Simulation summary

crystal; space group; system; method; remark; result; experimental value
TmS; Fm-3m; -; PBEsol+SOC; doubtful: the average over energy may be far from the value at the Fermi level itself, and can even change the other way; density of states within about 0.2 eV of the Fermi level 4.460 states/eV per atom; -
Ba3Ca3As4P2; R32; -; DFT-HSE06; -; volume 30.7 Å³ per atom; -
Ti₄Co₅Ir₃; Pm, #6; -; v2-sregTM; -; density of states within about 0.4 eV of the Fermi level 0.890 states/eV per atom; -
CdZn6Se3Te4; R3m; neutral Te-on-Se antisite (site 1 of 3), 42-atom cell; DFT-HSE06; -; "computed widest gap near the Fermi level 1.097 eV; computed gap between filled and empty levels 1.097 eV"; -
I (elemental iodine); P2/c, #13; neutral hydrogen at an interstitial site, 32 atoms per supercell; HSE06+D3(BJ); doubtful; "computed widest gap near the Fermi level 0.721 eV; computed gap between filled and empty levels 0.721 eV"; undoped I (phase not stated): band gap 1.3 eV (approximate)
MgLaNi₂As₂; P3̄m1, #164; (101̄0) face, 10.7 Å thick; DFT-HSE06; -; density of states within about 0.2 eV of the Fermi level 0.350 states/eV per atom; -
ordered In₀.₂₅Ga₀.₇₅Te₀.₅Se₀.₅; Cm, #8; -; DFT (LDA); -; mean electron effective mass 0.12 electron masses; -
Ba₂AuIn₄Ge₃; P4̄m2, #115; neutral germanium vacancy defect (4-fold site), 30 atoms per supercell; DFT-PBEsol; doubtful: it relaxed to a cell whose proportions differ from the given one's by over 8%; density of states within about 0.4 eV of the Fermi level 0.416 states/eV per atom; -
La₆AsS₅; C2/m, #12; -; DFT-r2SCAN; -; density of states within about 0.4 eV of the Fermi level 0.485 states/eV per atom; -
ordered In₀.₂₅Ga₀.₇₅As₀.₂₅Sb₀.₇₅; Pm, #6; -; DFT-PBEsol; -; density of states within about 0.4 eV of the Fermi level 0.077 states/eV per atom; -
ordered CdS₀.₂₅Se₀.₇₅; C2/m, #12; (010) face, 5.9 Å thick; r2SCAN+SOC; -; work function 5.02 eV; -
YNi4Ga6; P-6m2; neutral Ga vacancy (12-fold site), 33-atom cell, from the pure elements; DFT-PBEsol; -; formation energy 2.04 eV; -
NbWMo; C2/m, #12; (110) face, 7.8 Å thick; r2SCAN+SOC; doubtful: it includes the strain energy of another functional's geometry; surface energy 3.33 J/m²; -
1T-NbS2; P-3m1; -; DFT (LDA); -; density of states within about 0.4 eV of the Fermi level 0.499 states/eV per atom; -
chalcopyrite CuBS₂; -; sodium substituting for copper, 1 in every 10 substituted; DFT (LDA); doubtful: it includes the strain energy of another functional's geometry; substitution energy -0.47 eV; -
tetragonal gadolinium orthoniobate; -; (001) face, 5.5 Å thick; SevenNet-l3i5 (machine-learned potential); -; surface energy 0.70 J/m²; -
Bi₃Sb₃S₂Te₇; P1, #1; 2D form, 2-layer; optB86b-vdW; -; hole mass (harmonic mean over directions) 0.825 m_e; -
NiIn6Bi2; P-62m; (10-10) surface, 13.8 Å film; DFT-HSE06; doubtful: it includes the strain energy of another functional's geometry; surface energy 0.35 J/m²; -
stannite CZGS; -; tin substituting for copper, 1 in every 10 substituted; r2SCAN+rVV10; -; substitution energy 2.83 eV; -
MoPtNi4; F-43m; Cu substituting for Ni, 1 in 16; HSEsol; -; density of states within about 0.4 eV of the Fermi level 0.547 states/eV per atom; -
FeIr₂Pd; R3̄m, #166; (112̄0) face, 8.1 Å thick; TM; doubtful: it includes the strain energy of another functional's geometry; surface energy 3.03 J/m²; -
Ti5Ni4Pd2Al; Imm2; -; PET-OMat-S (machine-learned potential); -; "highest zone-centre vibration of the computed cell 331.3 cm⁻¹; energy of mixing from Ti5Ni6Al and Ti5Pd6Al in the Immm structure 19.30 meV/atom"; -
Mg₂MnSe₃; Imm2, #44; (100) face, 6.3 Å thick; HSE12; not the ground state; computed band gap 3.30 eV; -
BaSr₈As₆; R3̄, #148; antimony substituting for arsenic, Sb doping level: 8.33%; DFT-HSE06; -; "computed widest gap near the Fermi level 1.098 eV; computed gap between filled and empty levels 1.098 eV"; -